Calculated properties

optB88-vdW//rev-vdW-DF2 gives HCHO(ads) on Ir(111) with an initial EtCp coverage of 1.9 per nm² (slab cell with a surface area of 1.61 nm²) (remark: the same calculation in rev-vdW-DF2 missed its lab check on clean surfaces) an adsorption energy, with more negative values meaning stronger binding of -0.99 eV.

r²SCAN+rVV10 gives SiHCl$_{3}$/Ge(100)-(2×1) with OH and H on opposite ends of each dimer and every OH on the same side of the row (coverage 0.78 × 10¹⁴ cm⁻², molecular state) (remark: not checked against measurements; at best metastable, as a reacted form is lower in r2SCAN+rVV10) an E$_{ad}$ (negative values indicate attraction to the surface) of -0.52 eV.

optB88-vdW//rev-vdW-DF2 gives Mo(CH2CHCH2)Cp(CO)2 adsorbed on Mo(321) precovered with 6.6 CO per nm² (slab cell with a surface area of 1.67 nm²) (remark: the same calculation in rev-vdW-DF2 missed its lab check on clean surfaces; an adsorbate's ring lies on the surface, and has nearly left its metal) an adsorption energy, with more negative values meaning stronger binding of -3.54 eV.

r²SCAN+rVV10//rev-vdW-DF2 gives Ru(PhEt)(chd) adsorbed on Ru(10-15) precovered with 5.9 CO per nm² (1.69 nm² cell, PhEt: ethylbenzene, chd: 1,3-cyclohexadiene) (remark: the same calculation in rev-vdW-DF2 missed its lab check on clean surfaces; a bond is so stretched that an adsorbate may be little more than its pieces; an adsorbate's ring lies on the surface, and has nearly left its metal) an adsorption energy, with more negative values meaning stronger binding of -5.45 eV.

RPBE-D3//r²SCAN+rVV10 gives hexafluorobutadiene adsorbed on bare β-Si3N4(0001) (coverage 0.67 × 10¹⁴ cm⁻², molecular state) (remark: not checked against measurements; the surface is metastable, as it has a lower form; at best metastable, as a reacted form is lower in r2SCAN+rVV10) an E$_{ad}$ (negative values indicate attraction to the surface) of -2.18 eV.

rev-vdW-DF2//r²SCAN+rVV10 predicts that ZrCp(NMe2)3 adsorbed on hydroxylated bixbyite In2O3(111), with 3.4 bridging OH per nm² (coverage 0.56 × 10¹⁴ cm⁻², molecular state) (remark: not checked against measurements; a bond of the surface opens) has an E$_{ad}$ (negative values indicate attraction to the surface) of -1.09 eV.

rev-vdW-DF2 gives (CH$_{3}$)$_{3}$CNH$_{2}$ on acac-precovered Rh(111) (1.9 acac/nm²) (1.57 nm² cell, acac: acetylacetonate) (remark: this method missed its lab check on clean surfaces) an adsorption energy, with more negative values meaning stronger binding of -1.39 eV.

HSE06-D3//r²SCAN+rVV10 predicts that SiH3(NEt2) adsorbed on bare monoclinic ZrO2(-111) (coverage 0.75 × 10¹⁴ cm⁻², molecular state) (remark: not checked against measurements) has an E$_{ad}$ (negative values indicate attraction to the surface) of -1.98 eV.

optB88-vdW//rev-vdW-DF2 gives CH3 adsorbed on Si-terminated CoSi2(111) precovered with 2.7 Me-amd per nm² (1.49 nm² cell, Me-amd: N,N'-dimethylacetamidinate) (remark: the same calculation in rev-vdW-DF2 missed its lab check on clean surfaces; the layer has a lower arrangement that the search missed) an adsorption energy, with more negative values meaning stronger binding of -2.61 eV.

rev-vdW-DF2 gives MoH2Cp2 adsorbed on Si-terminated tetragonal MoSi2(112) precovered with 7.3 H per nm² (slab cell with a surface area of 1.65 nm²) (remark: this method missed its lab check on clean surfaces; the surface itself rearranges) an adsorption energy, with more negative values meaning stronger binding of -1.40 eV.

HSE06-D3//r²SCAN+rVV10 gives InMe3 adsorbed on Si(111), with one OH on each top Si atom (coverage 0.87 × 10¹⁴ cm⁻², molecular state) (remark: not checked against measurements; an idealized termination; at best metastable, as a reacted form is lower in r2SCAN+rVV10) an E$_{ad}$ (negative values indicate attraction to the surface) of -0.85 eV.

rev-vdW-DF2//r²SCAN+rVV10 predicts that adsorption of RuO$_{4}$ on fluorinated anatase TiO$_{2}$(101) bearing 5.2 terminal and 5.2 bridging F per nm² (coverage 0.86 × 10¹⁴ cm⁻², molecular state) (remark: not checked against measurements) has an E$_{ad}$ (negative values indicate attraction to the surface) of -0.22 eV.